Calculated properties

According to DFT (LDA), a (110)-oriented surface of tetragonal MgRu2Al3 (space group P4/mmm) (8.7 Å thick film) has a density of states within about 0.2 eV of the Fermi level of 0.536 states/eV per atom.
According to DFT-PBEsol, a (10-10)-oriented surface of hexagonal Sc8Te (space group P-62m) (14.5 Å thick film) has a density of states within about 0.2 eV of the Fermi level of 1.457 states/eV per atom.